Within PBEsol+D3, BeZn$_3$S$_4$ (P3m1) (biaxially strained by -1% in the (11$\bar{2}$0) plane) is found to have a directional harmonic mean hole mass ⟨1/m$_h$*⟩⁻¹ of 0.514 m₀.
TiW$_3$ (P2/m) (-0.75% [001] uniaxial strain) was studied in GGA-PBE, where its density of states N(E) averaged over approximately E$_F$ ± 0.2 eV equals 0.839 states/eV per atom, its strain energy equals 0.601 meV/atom and its σ (uniaxial, tension positive) equals -1.885 GPa.